| Crystal | Space group | Functional | Remark | Alloy formation enthalpy from the P4/mmm parent compounds MgLa2TlN and MgLa2GaN [meV per atom] |
|---|---|---|---|---|
| Mg2La4TlGaN2 | I4/mmm | optPBE-vdW | doubtful: the cell and its end members may not have kept one structure | 4.343 |